First-principles data

compound; case; method; remark; result
an isolated pair of neutral Al and Rb atoms; lowest electronic state found, head-on collision, by centre-of-mass energy; scalar-relativistic CCSD(T); not checked against measurements; "minimum approach distance at an energy of 1000 eV 0.502 Å; minimum approach distance at an energy of 3000 eV 0.3268 Å"
isolated Li⁰–Ne⁰ atom pair; lowest electronic state found, head-on collision, vs. center-of-mass energy; scalar-relativistic LDA; not checked against measurements; "minimum approach distance at an energy of 1000 eV 0.1729 Å; minimum approach distance at an energy of 3000 eV 0.0871 Å"
isolated Mg⁰–Co⁰ atom pair; lowest electronic state found, head-on collision, vs. center-of-mass energy; scalar-relativistic LDA; not checked against measurements; "minimum approach distance at an energy of 1000 eV 0.429 Å; minimum approach distance at an energy of 3000 eV 0.2837 Å"
an isolated pair of neutral Sb and Hf atoms; lowest electronic state found, head-on collision, by centre-of-mass energy; scalar-relativistic r²SCAN; not checked against measurements; "minimum approach distance at an energy of 300 eV 0.985 Å; minimum approach distance at an energy of 1000 eV 0.737 Å; minimum approach distance at an energy of 3000 eV 0.543 Å"
an isolated pair of neutral Ru and Re atoms; lowest electronic state found, head-on collision, by centre-of-mass energy; scalar-relativistic Hartree-Fock; not checked against measurements; "minimum approach distance at an energy of 300 eV 0.949 Å; minimum approach distance at an energy of 1000 eV 0.722 Å; minimum approach distance at an energy of 3000 eV 0.531 Å"
isolated Ne⁰–Hg⁰ atom pair; lowest electronic state found, head-on collision, vs. center-of-mass energy; scalar-relativistic MP2; not checked against measurements; "minimum approach distance at an energy of 1 eV 2.193 Å; minimum approach distance at an energy of 3 eV 1.883 Å; minimum approach distance at an energy of 10 eV 1.562 Å; minimum approach distance at an energy of 30 eV 1.292 Å; minimum approach distance at an energy of 100 eV 1.006 Å; minimum approach distance at an energy of 300 eV 0.760 Å"
isolated Os⁰–Bi⁰ atom pair; lowest electronic state found, head-on collision, vs. center-of-mass energy; scalar-relativistic MP2; "not checked against measurements; lacks spin-orbit coupling, which matters here"; "minimum approach distance at an energy of 1 eV 2.011 Å; minimum approach distance at an energy of 3 eV 1.938 Å; minimum approach distance at an energy of 100 eV 1.308 Å"
isolated Ag⁰–Lu⁰ atom pair; lowest electronic state found, head-on collision, vs. center-of-mass energy; scalar-relativistic LDA; not checked against measurements; "minimum approach distance at an energy of 1 eV 1.936 Å; minimum approach distance at an energy of 3 eV 1.842 Å; minimum approach distance at an energy of 10 eV 1.658 Å; minimum approach distance at an energy of 30 eV 1.438 Å; minimum approach distance at an energy of 100 eV 1.176 Å; minimum approach distance at an energy of 300 eV 0.945 Å"
isolated Te⁰–Cs⁰ atom pair; lowest electronic state found, head-on collision, vs. center-of-mass energy; scalar-relativistic CCSD(T); not checked against measurements; "minimum approach distance at an energy of 1 eV 2.399 Å; minimum approach distance at an energy of 3 eV 2.255 Å; minimum approach distance at an energy of 10 eV 1.992 Å; minimum approach distance at an energy of 30 eV 1.682 Å; minimum approach distance at an energy of 100 eV 1.333 Å; minimum approach distance at an energy of 300 eV 1.032 Å"
isolated Kr⁰–Pb⁰ atom pair; lowest electronic state found, head-on collision, vs. center-of-mass energy; scalar-relativistic CCSD(T); "not checked against measurements; lacks spin-orbit coupling, which matters here"; "minimum approach distance at an energy of 1 eV 2.508 Å; minimum approach distance at an energy of 3 eV 2.228 Å; minimum approach distance at an energy of 10 eV 1.892 Å; minimum approach distance at an energy of 30 eV 1.579 Å; minimum approach distance at an energy of 100 eV 1.246 Å"
isolated Be⁰–Ag⁰ atom pair; lowest electronic state found, head-on collision, vs. center-of-mass energy; scalar-relativistic r²SCAN; not checked against measurements; "minimum approach distance at an energy of 1 eV 1.579 Å; minimum approach distance at an energy of 3 eV 1.457 Å; minimum approach distance at an energy of 10 eV 1.245 Å; minimum approach distance at an energy of 30 eV 1.018 Å; minimum approach distance at an energy of 100 eV 0.777 Å; minimum approach distance at an energy of 300 eV 0.557 Å"
an isolated pair of neutral He and Te atoms; lowest electronic state found, head-on collision, by centre-of-mass energy; scalar-relativistic PBE0; not checked against measurements; "minimum approach distance at an energy of 1 eV 2.044 Å; minimum approach distance at an energy of 3 eV 1.495 Å; minimum approach distance at an energy of 10 eV 1.178 Å; minimum approach distance at an energy of 30 eV 0.938 Å; minimum approach distance at an energy of 100 eV 0.684 Å; minimum approach distance at an energy of 300 eV 0.4651 Å"
isolated Cl⁰–Lu⁰ atom pair; lowest electronic state found, head-on collision, vs. center-of-mass energy; scalar-relativistic ωB97M-V; not checked against measurements; "minimum approach distance at an energy of 1 eV 1.739 Å; minimum approach distance at an energy of 3 eV 1.683 Å; minimum approach distance at an energy of 10 eV 1.546 Å; minimum approach distance at an energy of 30 eV 1.338 Å; minimum approach distance at an energy of 100 eV 1.057 Å; minimum approach distance at an energy of 300 eV 0.817 Å"
isolated V⁰–Ag⁰ atom pair; lowest electronic state found, head-on collision, vs. center-of-mass energy; scalar-relativistic r²SCAN; not checked against measurements; "minimum approach distance at an energy of 1000 eV 0.601 Å; minimum approach distance at an energy of 3000 eV 0.417 Å"
isolated Tc⁰–Lu⁰ atom pair; lowest electronic state found, head-on collision, vs. center-of-mass energy; scalar-relativistic MP2; "not checked against measurements; less sure, as one determinant describes the pair poorly; far from CCSD(T), as second order isn't enough"; "minimum approach distance at an energy of 1 eV 1.675 Å; minimum approach distance at an energy of 3 eV 1.610 Å"
an isolated pair of neutral In and Bi atoms; lowest electronic state found, head-on collision, by centre-of-mass energy; scalar-relativistic PBE0; not checked against measurements; "minimum approach distance at an energy of 300 eV 1.039 Å; minimum approach distance at an energy of 1000 eV 0.777 Å; minimum approach distance at an energy of 3000 eV 0.571 Å"